DFT results

[PBEsol] monoclinic In4AlAs2Sb3(010) slab [Cm, monoclinic], d_slab = 8.9 Å: theoretical Eg (direct) = 0.942 eV